Simulation summary

## GaN(10-10) with each surface Ga terminated by one F and each surface N by one H, etch step *NH + HI(g) → I (on 1 Ga) + *NH-H (HI splitting its H-I bond), cell area 0.99 nm²
r2SCAN+rVV10 results
N-H distance at the transition state (a bond that the reaction forms): 1.22 Å
iodine–hydrogen separation in the transition state for the bond that breaks: 1.97 Å
lower bound on the magnitude of the TS imaginary frequency: 484 1/cm